First-principles data

At the r2SCAN meta-GGA level, the Mg-Au-In compound MgAu$_{2}$In [#225] shows a K$_{0}$ of 98 GPa. At the r2SCAN+U+rVV10 level, C$_{6}$H$_{12}$MnO$_{14}$P$_{2}$ [#2] shows a number of electrons in occupied 3d states per Mn atom of 5.1, a centre of gravity of the occupied Mn 3d states with respect to the top of the valence band of -1.79 eV, a number of electrons in occupied 1s states per H atom of 0.4, a centre of gravity of the occupied H 1s states with respect to the top of the valence band of -7.40 eV, a number of electrons in occupied 2p states per C atom of 2.3 and a centre of gravity of the occupied C 2p states with respect to the top of the valence band of -5.45 eV.